Simulation summary

At the GGA-PBEsol level, a vanadium atom occupying a Hf lattice site in ordered Hf₀.₅Ti₀.₅S₂ (Cmmm, No. 65) (1 in 4) (remark: doubtful: the moment doesn't fit the electron count, so bands are partly filled on this k-mesh) shows a net spin moment of the cell of 0.556 μB and a largest spin moment on one atom of 0.413 μB.
According to LDA, Ba substituting for K in KMgP (P4/nmm) (1 in 8) (remark: doubtful) has a net spin moment of the cell of 0.004 μB and a largest spin moment on one atom of 0.001 μB.
At the GGA-PBEsol level, a Nb_W center in double perovskite Sr₂NiWO₆ (I4/m, No. 87) (1 in 4) shows a net spin moment of the cell of 7.001 μB and a largest spin moment on one atom of 1.455 μB.
At the r2SCAN+rVV10 level, a Cl_Te center (next to 6 Ge) in ScGe₂SbTe₅ (P3m1, No. 156) (5% Cl) (remark: doubtful) shows a net spin moment of the cell of 0.327 μB and a largest spin moment on one atom of 0.013 μB.
According to LDA, N substituting for S (site 2 of 3) in TiS3 (P21/m) (1 in 24) (remark: doubtful: the moment doesn't fit the electron count, so bands are partly filled on this k-mesh) has a net spin moment of the cell of 0.785 μB and a largest spin moment on one atom of 0.107 μB.
According to GGA-PBEsol, a neutral Pᵢ center in Mg₃P₂ (P-3m1, No. 164) (30-atom cell) (remark: doubtful) has a net spin moment of the cell of 0.381 μB and a largest spin moment on one atom of 0.046 μB.
At the GGA-PBEsol level, a Bi_Hf center (site 1 of 2) in ordered Hf₀.₇₅Zr₀.₂₅O₂ (Pmm2, No. 25) (1 in 6) shows a net spin moment of the cell of 0.966 μB and a largest spin moment on one atom of 0.120 μB.
At the GGA-PBE level, a neutral Va_Ge center (site 2 of 5) in Ge₅Si (P6₃mc, No. 186) (36-atom cell) (remark: doubtful: the moment doesn't fit the electron count, so bands are partly filled on this k-mesh) shows a net spin moment of the cell of 0.602 μB and a largest spin moment on one atom of 0.077 μB.
At the revPBE level, a C_N center (site 1 of 2) in Li₄H₃ZnN₃ (Imm2, No. 44) (16.7% C) shows a net spin moment of the cell of 1 μB and a largest spin moment on one atom of 0.213 μB.
At the r2SCAN+D3(BJ)-ATM level, a neutral Va_Ga center in delafossite CuGaO₂ (R-3m, No. 166) (28-atom cell) shows a net spin moment of the cell of 3 μB and a largest spin moment on one atom of 0.344 μB.
At the GGA-PBE level, P substituting for Se in rock-salt MgSe (Fm-3m) (1 in 27) shows a net spin moment of the cell of 0.995 μB and a largest spin moment on one atom of 0.251 μB.
At the GGA-PBEsol level, a neutral Hf vacancy in Sr2HfTiO6 (I4/m) (40-atom cell) shows a net spin moment of the cell of 4 μB and a largest spin moment on one atom of 0.261 μB.